* hexagonal WSnS2Se2 (P-6m2), lead-on-tin substitution, 1 out of 4: rVV10 substitution energy 0.39 eV